crystal & symmetry & system & theory & remark & result \\
\hline
hafnium tantalum molybdenum carbide HfTa2Mo3C6 & P4/mmm & - & optPBE-vdW & - & E_form -0.4 eV atom⁻¹ \\
intermetallic TaNbWRu & P4mm & - & WC & - & E_form -0.2 eV atom⁻¹ \\
strontium bismuth hydride Sr2BiH2 & I4/mmm & - & r2SCAN & - & density of electronic states g(E) within roughly 0.2 eV on either side of the Fermi level 0.151 states/eV per atom \\
intermetallic Mo2RhCu & P4/mmm & - & PBEsol & - & average volume per atom 14 Å3/atom \\
Al6N2P3As & P3m1 & - & PBEsol & - & lowest zone-center optical phonon frequency (negative if imaginary) 47.69 cm^-1 \\
CrB-type YGe & Cmcm & +0.8% biaxial strain in the (001) plane & r2SCAN & without LO-TO splitting & maximum zone-center phonon frequency (no LO-TO splitting) 205 cm^-1 \\
cesium nitrite (CsNO2) & Cm & - & r2SCAN & - & calculated direct band gap 3.129 eV \\
NiAs-type SnCu & P63/mmc & - & PBEsol & - & K_0 92 GPa \\